oxygen vacancy in amorphous In–Ga–Zn–O (In:Ga:Zn = 3:1:1), EF = E_CBM, μ = ½E(O2) / r2SCAN meta-GGA (remark: a learned potential made the glass; not checked against measurements; some of its traps are shallow in r2SCAN, and may ionise in a larger cell) / site-to-site variation (standard deviation) of ΔHf for the defect with charge 0 0.42 eV
hydrogen interstitial defect in a-Ga-Zn-O, Ga/Zn = 1/1, EF = E_CBM, μ = ½E(H2) / HSE06 hybrid DFT (remark: a learned potential made the glass; not checked against measurements) / site-to-site variation (standard deviation) of ΔHf for the defect with charge +1 0.22 eV / intersite standard deviation of the energy of formation at charge -1 (hydride centres only at charge -1) 0.34 eV
chlorine interstitial defect in a-In-Zn-O, In/Zn = 1/1, EF = E_CBM, μ = ½E(Cl2) / HSE06 (relaxed in HSE06) (remark: a learned potential made the glass; not checked against measurements) / site-to-site variation (standard deviation) of ΔHf for the defect with charge -1 0.35 eV
H_O (one H on an O site) in amorphous In-Ga-Zn oxide with In:Ga:Zn = 1:1:2, Fermi energy set to the CBM, with respect to ½O2 and ½H2 / r2SCAN meta-GGA (remark: a learned potential made the glass; not checked against measurements) / site-to-site variation (standard deviation) of ΔHf for the defect with charge +1 0.35 eV
interstitial F in amorphous In-Ga-Zn oxide (In:Ga:Zn = 1:1:4), Fermi level at the conduction band minimum, against ½F2 / HSE06 (relaxed in HSE06) (remark: a learned potential made the glass; not checked against measurements) / site-to-site variation (standard deviation) of ΔHf for the defect with charge -1 0.19 eV
Cl_i in amorphous InGaZnO4 generated with a cooling rate of 270 K/ps, EF = E_CBM, μ = ½E(Cl2) / DD-PBE0 (remark: a learned potential made the glass; not checked against measurements) / site-to-site variation (standard deviation) of ΔHf for the defect with charge -1 0.39 eV
N on O's site in amorphous In2O3, Fermi level at the conduction band minimum, against ½N2 and ½O2 / DD-PBE0 (remark: a learned potential made the glass; not checked against measurements, and a related check on crystals missed) / site-to-site variation (standard deviation) of ΔHf for the defect with charge +1 0.46 eV / site-to-site variation (standard deviation) of ΔHf for the defect with charge -1 0.26 eV
fluorine interstitial defect in a-In-Zn-O, In/Zn = 5/1, EF = E_CBM, μ = ½E(F2) / HISS (remark: a learned potential made the glass; not checked against measurements) / site-to-site variation (standard deviation) of ΔHf for the defect with charge -1 0.32 eV
interstitial F in amorphous In-Zn oxide (In:Zn = 1:5), Fermi level at the conduction band minimum, against ½F2 / r2SCAN meta-GGA (remark: a learned potential made the glass; not checked against measurements) / site-to-site variation (standard deviation) of ΔHf for the defect with charge -1 0.31 eV
two H sitting in one O vacancy of amorphous In-Ga-Zn oxide having In:Ga:Zn = 2:1:1, Fermi energy set to the CBM, with respect to ½O2 and ½H2 / HSE06 hybrid DFT (remark: a learned potential made the glass; not checked against measurements) / site-to-site variation (standard deviation) of ΔHf for the defect with charge +2 0.60 eV / site-to-site variation (standard deviation) of ΔHf for the defect with charge 0 0.39 eV
O-site F dopant in amorphous InGaZnO (In/Ga/Zn = 5/1/3), Fermi energy set to the CBM, with respect to ½F2 and ½O2 / HSE06 hybrid DFT (remark: a learned potential made the glass; not checked against measurements; some sites trap no further electrons; some of its traps are shallow in r2SCAN, and may ionise in a larger cell) / site-to-site variation (standard deviation) of ΔHf for the defect with charge -1 0.69 eV
O vacancy in a-Ga2O3, EF = E_CBM, μ = ½E(O2) / HISS (remark: a learned potential made the glass; not checked against measurements) / site-to-site variation (standard deviation) of ΔHf for the defect with charge +2 0.74 eV / site-to-site variation (standard deviation) of ΔHf for the defect with charge 0 0.38 eV
interstitial H in amorphous In-Ga-Zn oxide (In:Ga:Zn = 2:1:2), Fermi level at the conduction band minimum, against ½H2 / DD-PBE0 (remark: a learned potential made the glass; not checked against measurements; some of its traps are shallow in r2SCAN, and may ionise in a larger cell) / site-to-site variation (standard deviation) of ΔHf for the defect with charge -1 0.39 eV
N on O's site in amorphous In-Zn oxide (In:Zn = 2:1), Fermi level at the conduction band minimum, against ½N2 and ½O2 / r2SCAN meta-GGA (remark: a learned potential made the glass; not checked against measurements, and a related check on crystals missed) / site-to-site variation (standard deviation) of ΔHf for the defect with charge +1 0.41 eV / site-to-site variation (standard deviation) of ΔHf for the defect with charge -1 0.36 eV
doubly H-occupied O vacancy in amorphous gallium zinc oxide (Ga/Zn = 2/1), Fermi energy set to the CBM, with respect to ½O2 and ½H2 / HISS (remark: a learned potential made the glass; not checked against measurements) / site-to-site variation (standard deviation) of ΔHf for the defect with charge +2 0.69 eV / site-to-site variation (standard deviation) of ΔHf for the defect with charge 0 0.29 eV
interstitial chlorine in amorphous indium gallium zinc oxide (In:Ga:Zn = 1:3:6), EF = E_CBM, μ = ½E(Cl2) / DD-PBE0 (remark: a learned potential made the glass; not checked against measurements) / site-to-site variation (standard deviation) of ΔHf for the defect with charge -1 0.25 eV
O vacancy holding one H in amorphous In-Ga oxide (In:Ga = 1:1), Fermi energy set to the CBM, with respect to ½O2 and ½H2 / r2SCAN meta-GGA (remark: a learned potential made the glass; not checked against measurements; some of its traps are shallow in r2SCAN, and may ionise in a larger cell) / site-to-site variation (standard deviation) of ΔHf for the defect with charge -1 0.46 eV
substitutional Cl on the O site in amorphous In-Zn-O (In:Zn = 1:2), Fermi energy set to the CBM, with respect to ½Cl2 and ½O2 / DD-PBE0 (remark: a learned potential made the glass; not checked against measurements) / site-to-site variation (standard deviation) of ΔHf for the defect with charge +1 0.41 eV
oxygen vacancy in amorphous In–Ga–Zn–O (In:Ga:Zn = 2:3:1), EF = E_CBM, μ = ½E(O2) / HISS (remark: a learned potential made the glass; not checked against measurements; some of its traps are shallow in r2SCAN, and may ionise in a larger cell) / site-to-site variation (standard deviation) of ΔHf for the defect with charge 0 0.51 eV
oxygen interstitial defect in a-In-Ga-O, In/Ga = 1/2, EF = E_CBM, μ = ½E(O2) / HSE06 hybrid DFT (remark: a learned potential made the glass; not checked against measurements, and a related check on crystals missed) / site-to-site variation (standard deviation) of ΔHf for the defect with charge 0 0.28 eV / site-to-site variation (standard deviation) of ΔHf for the defect with charge -2 0.33 eV
interstitial fluorine in amorphous indium gallium zinc oxide (In:Ga:Zn = 1:4:1), EF = E_CBM, μ = ½E(F2) / HSE06 hybrid DFT (remark: a learned potential made the glass; not checked against measurements) / site-to-site variation (standard deviation) of ΔHf for the defect with charge -1 0.32 eV
an O vacancy holding one H in amorphous In-Ga-Zn oxide (In:Ga:Zn = 1:3:2), Fermi level at the conduction band minimum, against ½O2 and ½H2 / HSE06 (relaxed in HSE06) (remark: a learned potential made the glass; not checked against measurements) / site-to-site variation (standard deviation) of ΔHf for the defect with charge +1 0.47 eV
O-site N dopant in amorphous InGaZnO (In/Ga/Zn = 5/1/6), Fermi energy set to the CBM, with respect to ½N2 and ½O2 / DD-PBE0 (remark: a learned potential made the glass; not checked against measurements, and a related check on crystals missed) / site-to-site variation (standard deviation) of ΔHf for the defect with charge +1 0.50 eV / site-to-site variation (standard deviation) of ΔHf for the defect with charge -1 0.30 eV
O-site F dopant in amorphous InGaZnO (In/Ga/Zn = 4/2/3), Fermi energy set to the CBM, with respect to ½F2 and ½O2 / HSE06 hybrid DFT (remark: a learned potential made the glass; not checked against measurements) / site-to-site variation (standard deviation) of ΔHf for the defect with charge +1 0.31 eV
an O vacancy holding two H in amorphous In-Ga-Zn oxide (In:Ga:Zn = 10:1:1), Fermi level at the conduction band minimum, against ½O2 and ½H2 / HSE06 (relaxed in HSE06) (remark: a learned potential made the glass; not checked against measurements) / site-to-site variation (standard deviation) of ΔHf for the defect with charge +2 0.47 eV / site-to-site variation (standard deviation) of ΔHf for the defect with charge 0 0.38 eV
interstitial hydrogen in amorphous indium gallium zinc oxide (In:Ga:Zn = 3:1:2), EF = E_CBM, μ = ½E(H2) / HSE06 hybrid DFT (remark: a learned potential made the glass; not checked against measurements; some of its traps are shallow in r2SCAN, and may ionise in a larger cell) / site-to-site variation (standard deviation) of ΔHf for the defect with charge -1 0.49 eV
two H sitting in one O vacancy of amorphous In-Ga-Zn oxide having In:Ga:Zn = 1:2:1, Fermi energy set to the CBM, with respect to ½O2 and ½H2 / HSE06 (relaxed in HSE06) (remark: a learned potential made the glass; not checked against measurements) / site-to-site variation (standard deviation) of ΔHf for the defect with charge +2 0.32 eV / site-to-site variation (standard deviation) of ΔHf for the defect with charge 0 0.31 eV
interstitial H in amorphous In-Ga-Zn oxide (In:Ga:Zn = 2:1:3), Fermi level at the conduction band minimum, against ½H2 / HSE06 (relaxed in HSE06) (remark: a learned potential made the glass; not checked against measurements; some of its traps are shallow in r2SCAN, and may ionise in a larger cell) / site-to-site variation (standard deviation) of ΔHf for the defect with charge -1 0.43 eV
O-site F dopant in amorphous InGaZnO (In/Ga/Zn = 4/1/1), Fermi energy set to the CBM, with respect to ½F2 and ½O2 / r2SCAN meta-GGA (remark: a learned potential made the glass; not checked against measurements; some sites trap no further electrons) / site-to-site variation (standard deviation) of ΔHf for the defect with charge +1 0.26 eV
O vacancy holding one H in amorphous In-Ga oxide (In:Ga = 1:5), Fermi energy set to the CBM, with respect to ½O2 and ½H2 / DD-PBE0 (remark: a learned potential made the glass; not checked against measurements; some of its traps are shallow in r2SCAN, and may ionise in a larger cell) / site-to-site variation (standard deviation) of ΔHf for the defect with charge -1 0.40 eV
O vacancy holding one H in amorphous Ga-Zn oxide (Ga:Zn = 1:5), Fermi energy set to the CBM, with respect to ½O2 and ½H2 / HISS (remark: a learned potential made the glass; not checked against measurements; some of its traps are shallow in r2SCAN, and may ionise in a larger cell) / site-to-site variation (standard deviation) of ΔHf for the defect with charge -1 0.34 eV
interstitial H in amorphous In-Ga oxide (In:Ga = 2:1), Fermi level at the conduction band minimum, against ½H2 / HSE06 (relaxed in HSE06) (remark: a learned potential made the glass; not checked against measurements) / site-to-site variation (standard deviation) of ΔHf for the defect with charge +1 0.23 eV / intersite standard deviation of the energy of formation at charge -1 (hydride centres only at charge -1) 0.31 eV